First-principles data

formula & space group & case & functional & result & experiment \\
\hline
monoclinic Cu2KSb2 & C2/m, No. 12 & - & r2SCAN meta-GGA & total magnetic moment per atom 0.00 Bohr magnetons per atom & - \\
cubic Co3Fe & Pm-3m, No. 221 & (221) facet & r2SCAN meta-GGA & vacuum work function 4.67 eV & - \\
hexagonal ZnMgTm & P-62m, No. 189 & - & r²SCAN+rVV10 & average volume per atom 21.4 Å³/atom & - \\
monoclinic MgTeO4 & P2/c, No. 13 & - & r2SCAN meta-GGA & modulus of rigidity (G) 85 GPa; elastic modulus 213 GPa & - \\
orthorhombic CoTaB2 & Pnma, No. 62 & - & r2SCAN meta-GGA & average volume per atom 9.4 Å³/atom & - \\
orthorhombic Gd4NaS5 & Immm, No. 71 & - & r2SCAN meta-GGA & average volume per atom 22.0 Å³/atom & - \\
orthorhombic Rb7O3F & Cmcm, No. 63 & - & r2SCAN meta-GGA & average volume per atom 26.9 Å³/atom & - \\
Cu3Au-type Pt3Ti & - & - & r2SCAN meta-GGA & total magnetic moment per atom 0.00 Bohr magnetons per atom & - \\
α-TeO2 & P41212 & - & r2SCAN meta-GGA & ΔHf -1.06 eV/atom & formation enthalpy = -322.6 kJ/mol (298 K) \\
tetragonal MnCoLiO4 & P4322, No. 95 & - & r2SCAN meta-GGA & modulus of rigidity (G) 81 GPa; elastic modulus 208 GPa & - \\
monoclinic CaBa3P2Cl2 & Cm, No. 8 & - & derived from diffusion Monte Carlo on cohesion (with LDA's fixed nodes) and from the RPA on formation and cohesion (on r²SCAN's orbitals) & RPA underbinding in the cohesive energy 0.20 eV/atom & - \\
cubic BaSnO3 & Pm-3m & - & HSE06 hybrid DFT & calculated Eg^dir 2.93 eV & smallest direct gap = 3.5 eV (cubic perovskite, approximate) \\